Simulation summary

copper in Fm-3m, N_i–P_Cu defect pair, 108-atom host supercell / RPBE on rescaled r²SCAN geometries (remark: not checked against measurements; only an order of magnitude, with no vibrational entropy) / log10 of the equilibrium association constant K = [XY]/([X][Y]) in dilute solution at 100 °C (pair and free-solute concentrations per host atom) 7.7 / log10 of the equilibrium association constant K = [XY]/([X][Y]) in dilute solution at 400 °C (pair and free-solute concentrations per host atom) 4.6
aluminum in Fm-3m, F_Al–N_i pair (with F off-center), 108-atom host supercell / RPBE on rescaled r²SCAN geometries (remark: not checked against measurements; takes r2SCAN's k-mesh correction, which is too large for this functional; may include binding to the vacancy beside F; the interaction reaches far, so further shells and periodic images may matter; only an order of magnitude, with no vibrational entropy) / log10 of the equilibrium association constant K = [XY]/([X][Y]) in dilute solution at 100 °C (pair and free-solute concentrations per host atom) 5.1 / log10 of the equilibrium association constant K = [XY]/([X][Y]) in dilute solution at 400 °C (pair and free-solute concentrations per host atom) 3.2